With optB88-vdW//rev-vdW-DF2, we obtain for the reaction Mo((CH3)3CN)2(N(CH3)2)2* + O* → Mo(CH3C(CH2)(CH3)N)((CH3)3CN)(N(CH3)2)2* + OH* on Mo(110) precovered with 4.6 O per nm² (1.75 nm² cell) (remark: the same calculation in rev-vdW-DF2 missed its lab check on clean surfaces' barriers; the clean surface's cell may differ in width) a transition-state energy relative to that on the clean surface, both referenced to the gas phase of 1.10 eV.
Calculations on a pair of neutral H and K atoms in vacuum (most stable electronic state found, E = 0 for the dissociated atoms) with scalar-relativistic r2SCAN (remark: not checked against measurements) yield an interaction energy at a separation of 0.25 Å of 335.2 eV, an interaction energy at a separation of 0.3 Å of 238.9 eV, an interaction energy at a separation of 0.35 Å of 174.1 eV, an interaction energy at a separation of 0.4 Å of 128.5 eV, an interaction energy at a separation of 0.45 Å of 95.86 eV and an interaction energy at a separation of 0.5 Å of 72.27 eV.
Calculations on bcc W(110) under a thin melt-quenched SiO2 layer deposited with about 4 extra O atoms per nm² (layer of 44 atoms per nm², mean of 2 samples, 114 Å² surface cell) with PBEsol + Boltzmann transport (remark: the same calculation in r2SCAN missed its lab check; a learned potential made the layer) yield a 1 − p, with p the Fuchs specularity parameter (0 for specular reflection) of 0.649, a resistivity size-effect coefficient per surface, Δρ × t, thick-film limit, average over current directions of 8.71 μΩ cm nm, a (ρ_film − ρ_0)·t/2 for a thick film with two identical surfaces, j ∥ [001] of 10.78 μΩ cm nm and a (ρ_film − ρ_0)·t/2 for a thick film with two identical surfaces, j ∥ [11̄0] of 6.63 μΩ cm nm.
With PBE0-D3(BJ)//ωB97X-D3(BJ), we obtain for an intermediate in the gas-phase ligand metathesis Ga(CH₃)₃ + AlCl₃ → Ga(CH₃)₂Cl + Al(CH₃)Cl₂ (singlet, both breaking and forming bonds present) (remark: not checked against measurements) a H(298 K) − ΣH(free reactants, 298 K) of -105.3 kJ mol⁻¹.